Computed values

Compound, Space group, Case, Method, Remark, Result
K6CoS4, P63mc, at 300 K, r2SCAN+rVV10, -, lattice thermal conductivity (a) 1.4 W/(m K); lattice thermal conductivity (b) 1.4 W/(m K); lattice thermal conductivity (c) 1.5 W/(m K)
Ag2CuVTe4, P-42m, -, r2SCAN and r2SCAN+rVV10, signs depend on the cell's orientation, electrons' part of the Pockels coefficient (r41) -0.41 pm/V; electrons' part of the Pockels coefficient (r63) -0.46 pm/V